First-principles data

[r²SCAN with HSE06 band edges] pyrochlore Tm2Ti2O7, Ti_{i}, in the growth that favours it most: defect formation energy with EF halfway between the VBM and CBM = -0.83 eV
[r²SCAN with spin–orbit coupling] Ca3SnF2 (Cmcm) (remark: The undoped crystal's own electrons and holes change the coefficient by 10 μV/K or more up to 10¹⁸ per cm³ at 900 K, and the second set's often at heavier doping and lower temperature too. Those values hang on the gap, and on giving electrons and holes the same relaxation time. r2SCAN usually makes a gap too narrow. HSE06 gives these bands a gap of 1.39 eV): a-axis Seebeck coefficient αa (undoped, T = 600 K) = 134 uV/K, Seebeck tensor component Sbb at 600 K without doping = -251 uV/K
[r2SCAN] LaPt2Au4 (I4/mmm): principal EFG component Vzz at the Pt site = -13.8 ×10²¹ V/m², platinum electric field gradient (EFG) asymmetry parameter = 0.00
[r²SCAN with spin–orbit coupling] MnCo3 (Pmmn): MCA constant = 0.24 MJ/m³, magnetocrystalline anisotropy (MCA) = 0.017 meV per magnetic atom, μ₀H_a = 0.26 T, κ (magnetic hardness) = 0.24, theoretical maximum energy product = 417 kJ/m³
[r²SCAN+rVV10] Cmcm Pd3S(001) on P21/c La2SiO5(010) (remark: this method failed a lab check: work of separation): work of interfacial separation = 0.83 J/m2
[r2SCAN] NaCu(SO4)F (C2/c): root-mean-square displacement of Na along one axis at 0 K = 0.089 Å, root-mean-square displacement of Cu along one axis at 0 K = 0.045 Å, root-mean-square displacement of S along one axis at 0 K = 0.043 Å, root-mean-square displacement of O along one axis at 0 K = 0.063 Å, root-mean-square displacement of F along one axis at 0 K = 0.064 Å
[HSE06] CuHg2AlSe4 (I-4), vanadium incorporated on the Cu sublattice (remark: further charges may be stable): (+2/+1) level relative to the valence band maximum = 0.46 eV, (+2/+1) level's depth below the conduction band minimum = 0.41 eV
[r²SCAN with HSE06 band edges] Pb3ZrTi2O9 (Pmm2), Ti on Zr's site, in the growth that favours it most (remark: Its formation energy is below zero at every Fermi level, so either the crystal takes up this defect in bulk, or a competing phase that would limit it isn't listed): defect formation energy with EF halfway between the VBM and CBM = -0.31 eV
[r2SCAN] Ir2HfSi (Cmcm): principal EFG component Vzz at the Ir site = 16.1 ×10²¹ V/m², iridium electric field gradient (EFG) asymmetry parameter = 0.81, absolute value of the nuclear quadrupole coupling constant of iridium = 317 MHz, highest pure quadrupole resonance frequency of iridium = 175 MHz, principal EFG component Vzz at the Hf site = -5.26 ×10²¹ V/m², hafnium electric field gradient (EFG) asymmetry parameter = 0.32
[r2SCAN] CoRhAl2 (P4/mmm): TCW = 147 K, fastest spin-wave speed = 130 km s⁻¹, minimum magnon velocity v_min = 51 km s⁻¹
[r²SCAN+rVV10 with HSE06 band edges] I-42d CuAlTe2(001) on F-43m InAs(100), fit 2 (remark: not checked against measurements): Ev(CuAlTe2) - Ev(InAs) = 0.23 eV
[r²SCAN with HSE06's shift] amorphous Sb30Se70: calculated optical gap E_opt from Tauc extrapolation = 1.454 eV, n (λ = 1550 nm) = 3.024
[r²SCAN with HSE06 band edges] orthorhombic MgSnN2, Sb_{Sn}, in equilibrium with the phases into which the crystal would decompose: defect formation energy with EF halfway between the VBM and CBM = -0.02 eV
[r2SCAN] PdAuAl (P-62m): principal EFG component Vzz at the Au site = -8.24 ×10²¹ V/m², gold electric field gradient (EFG) asymmetry parameter = 0.92
[r²SCAN shifted to the HSE06 gap] KCu2(SO4)2(OH)2 (C2/m): principal refractive index at 589 nm (axis inclined 23° to c) = 1.78, n(589 nm) at 50° from the a axis = 2.24, refractive index at 589 nm for light polarized at 11° to b = 3.05
[r2SCAN] Y3ReC3 (Cmcm): magnetic moment = 0.00 μB/atom
[r2SCAN] Ba3IrN3 (P63/m): principal EFG component Vzz at the Ir site = 3.60 ×10²¹ V/m², iridium electric field gradient (EFG) asymmetry parameter = 0.00
[r2SCAN] MoO2 (P-42_1m): ΔE_hull = 33 meV/atom, cohesion energy = 5.85 eV per atom, density of states at the Fermi level = 0.19 per eV per atom, bare electronic specific heat coefficient γ = 1.35 mJ/(mol K²), mass density = 6.43 g/cm3 [observed: MoO2 (P21/c): cohesive energy = 6 eV per atom (heat of atomization of crystalline solid), density = 6.47 g/cm³ (given as specific gravity)]
[r2SCAN] amorphous Ti64B30W6 (remark: a learned potential made the glass; the density missed its lab check): Young's modulus of elasticity = 157.763 GPa, mean coordination by solid-angle shells = 11.657, mean bond length by solid-angle shells = 2.665 Å
[r2SCAN] Ta4Nb4Au (I4/mmm), 197Au Mössbauer spectrum: electric quadrupole splitting at the gold nucleus = 0.90 mm/s, principal EFG component Vzz at the Au site = 8.52 ×10²¹ V/m², gold electric field gradient (EFG) asymmetry parameter = 0.00
[r²SCAN with spin–orbit coupling] CrMnAs (P-62m): MCA constant = 0.017 MJ/m³, magnetocrystalline anisotropy (MCA) = 0.0026 meV per magnetic atom
[r2SCAN] Co5Ni5Pt2 (C2/m): principal EFG component Vzz at the Pt site = 5.61 ×10²¹ V/m², platinum electric field gradient (EFG) asymmetry parameter = 0.08
[r²SCAN with spin–orbit coupling] V5RhPt4 (P4/mmm): MCA constant = -0.56 MJ/m³, magnetocrystalline anisotropy (MCA) = -0.099 meV per magnetic atom
[r²SCAN with spin–orbit coupling] MoFeNi2 (I-4m2): Mo orbital moment for magnetization along the c axis = 0.010 Bohr magnetons, Fe orbital moment for magnetization along the c axis = 0.047 Bohr magnetons, Mo orbital moment for magnetization along the a axis = 0.005 Bohr magnetons, Fe orbital moment for magnetization along the a axis = 0.044 Bohr magnetons
[HSE06 with spin–orbit coupling] SnAs4Te7 (P-3m1), holes: Seebeck coefficient α for a doping density of 1e+18/cm³ at 600 K = 44 uV/K, Seebeck coefficient α for a doping density of 1e+21/cm³ at 600 K = 21 uV/K
[HSE06 with spin–orbit coupling] Sb2Se2S (R-3m): intrinsic S at 900 K = -2 uV/K
[r²SCAN with spin–orbit coupling] Ga2S3 (Cm): largest principal value of the undoped σ/τ tensor at 900 K = 0.00011 ×10¹⁸ per Ω m s, undoped σ/τ along the second-best conducting axis at 900 K = 1.4e-05 ×10¹⁸ per Ω m s, electrical conductivity divided by relaxation time (undoped, third-best conducting axis, 900 K) = 7e-06 ×10¹⁸ per Ω m s
[HSE06] SrPdAsO6 (P312): magnitude of the largest Pd magnetic moment within atomic spheres = 0.25 Bohr magnetons, magnitude of the largest O magnetic moment within atomic spheres = 0.23 Bohr magnetons
[r2SCAN] Co2RhPt9 (P4/mmm): average Bader charge of Co = 0.79 e, average Bader charge of Rh = 0.31 e, average Bader charge of Pt = -0.21 e
[r²SCAN+rVV10 with HSE06 band edges] MoSeS (P-6m2), Mn_{Mo}, site 1d at 1/3 2/3 0.5: (+1/0) level relative to the valence band maximum = 0.39 eV, (+1/0) level's depth below the conduction band minimum = 0.59 eV
[r2SCAN] MgPdAuZn (Pmmm), 197Au Mössbauer spectrum: electric quadrupole splitting at the gold nucleus = 1.47 mm/s, principal EFG component Vzz at the Au site = 13.6 ×10²¹ V/m², gold electric field gradient (EFG) asymmetry parameter = 0.33
[HSE06 with spin–orbit coupling] K2B2S7 (C2/c), hole transport: maximum PF/τ at 300 K = 5.9 ×10¹⁰ W/(m K² s), maximum PF/τ at 600 K = 9.8 ×10¹⁰ W/(m K² s), maximum PF/τ at 900 K = 12 ×10¹⁰ W/(m K² s)